Simulation summary

[PBEsol0] CuScCl2Br2 (Cm): calculated band gap = 2.83 eV
[GW (G0W0@PBE)] PbSnSSe (Pm), -3% biaxial strain in the (001) plane, other dimensions held: calculated band gap = 0.37 eV
[GW (G0W0@PBE)] rhombohedral PbAs2Se2Te2 (R-3m) (remark: doubtful: the step to a band edge, which was taken from another method's bands, may not hold here): calculated band gap = 0.29 eV
[PBE+D3(BJ)] cubic InSb (Pa-3): calculated band gap = 0.00 eV [lab value: InSb (zincblende, F-43m): band gap = 0.18 eV (298 K)]
[r2SCAN meta-GGA] tetragonal Au2LiSb2 (I4/mmm), at a pressure of 0.5 GPa: calculated band gap = 0.00 eV
[HSE06@PBE] Cd2SSe (R3m): calculated band gap = 1.52 eV
[SCAN] orthorhombic NbTaSrLi2Se7 (Cmmm): calculated band gap = 0.00 eV
[r2SCAN meta-GGA] Sr3HfTiO7 (I4mm), -1.2% biaxial strain in the (001) plane: calculated band gap = 2.37 eV
[r2SCAN meta-GGA] InAl3O6 (R3), +3% biaxial strain in the (11-20) plane: calculated band gap = 4.11 eV
[HSE06@PBE] orthorhombic Zr3Pb2SrO9 (Amm2): calculated band gap = 4.49 eV
[PBE+rVV10L] B1 InN, starting from the halite prototype: calculated band gap = 0.00 eV [lab value: InN (wurtzite, P63mc): band gap = 0.7 eV (298 K, approximate)]
[r2SCAN+rVV10] rhombohedral Pb4Sb2S5Te2 (R-3m), -2.4% uniaxial strain parallel to [1-100]: calculated band gap = 0.43 eV
[r2SCAN meta-GGA] Ge2SeTe (Cm), Cm order with 50% unlike pairs: calculated band gap = 0.65 eV
[DFT (PBE)] tetragonal ZnAgLa2Sb4 (P-4m2), (001) biaxial strain, ε = -2%: calculated band gap = 0.00 eV
[vdW-DF-cx] tetragonal LaNaCs2Cl6 (P4/mmm), P4/mmm atomic arrangement with 33% mixed pairs: calculated band gap = 2.73 eV
[vdW-DF-C09] orthorhombic MnTaB2 (Amm2): calculated band gap = 0.00 eV
[DFT (PBEsol)] orthorhombic ordered PtGe0.5Si0.5 (Pmc21), (001) biaxial strain, ε = +2%: calculated band gap = 0.00 eV
[HSE06@PBE] monoclinic GaRb3O3 (C2/m), constrained to the K3GaO3 lattice: calculated band gap = 4.70 eV
[DFT (PBEsol)] cubic Co3Fe5 (Im-3m), (111) biaxial strain, ε = +3%: calculated band gap = 0.00 eV
[HSE06@PBE] monoclinic Ge3SSeTe (Cm), +0.8% uniaxial strain parallel to [001]: calculated band gap = 0.22 eV
[GW (G0W0@PBE)] strontiofluorite (SrF2): calculated band gap = 10.25 eV
[WC] tetragonal Cu5FBr4 (I4/mmm): calculated band gap = 0.00 eV
[PBE0@PBE] trigonal ordered WS1.5Se0.5 (P3m1): calculated band gap = 1.74 eV
[PBE0@PBE] InGa5P6 (Cm), -1.5% biaxial strain in the (001) plane: calculated band gap = 2.68 eV
[PBE0@PBE] MoSe2, 2D slab: calculated band gap = 2.78 eV
[DFT (PBEsol)] Na2CoGeO4 (Pmn21), +2% biaxial strain in the (100) plane: calculated band gap = 0.19 eV
[HSE06@PBE] rhombohedral SnZn2GeO6 (R3), -1.5% uniaxial strain parallel to [0001]: calculated band gap = 3.30 eV
[HSE06@PBE] orthorhombic Hf2SrBa3O8 (Amm2): calculated band gap = 5.25 eV
[r2SCAN meta-GGA] B3P2Sb (Cmc21), on the lattice of B3P2As: calculated band gap = 0.40 eV
[r2SCAN meta-GGA] tetragonal Zr2LaKO6 (I-42m), (001) biaxial strain, ε = -2.4%: calculated band gap = 4.39 eV
[GW (G0W0@PBEsol)] Sr2ZrTiO6 (P4/mmm), at 15 GPa: calculated band gap = 4.22 eV
[DFT-LDA] NbSiC2 (P3m1), P3m1 order with 12% unlike pairs: calculated band gap = 0.00 eV